Crystal & Space group & System & Theory & Remark & Result \\
\hline
CrPtTe$_4$ & P$\bar{3}$m1, trigonal & - & GGA-PBEsol & - & net moment 0.46 μB/atom \\
WV$_6$N$_7$ & R$\bar{3}$, rhombohedral & - & rev-vdW-DF2 & doubtful: it includes the strain energy of another functional's geometry & energy of formation -1.04 eV/atom \\
ScVBr$_6$ & P$\bar{3}$1m, trigonal & - & r²SCAN & - & density of states within about 0.2 eV of the Fermi level 0.671 states/eV per atom; spin polarisation near the Fermi level 100 %; largest spin moment on one atom 1.865 μB \\
In$_2$AsN & P$\bar{4}$m2, tetragonal & -1% isotropic strain within the (001) plane & r²SCAN & - & strain normal to the (001) plane 1.333 % \\
cubic Laves phase SrPd$_2$ & - & - & PET-MAD-S 1.6 (machine-learned potential) & - & bulk modulus 91 GPa \\
Cu$_3$S$_2$Se & P$\bar{6}$m2, hexagonal & - & MACE-MPA-0 (machine-learned potential) & - & energy of formation -0.17 eV/atom \\
H2HfWO6 & R-3 & - & GGA-PBEsol & - & volume 9.0 Å³/atom \\
ordered Al$_{0.75}$Ga$_{0.25}$P & P$\bar{4}$3m, cubic & - & GFN1-xTB (tight binding) & - & volume 21.7 Å³/atom \\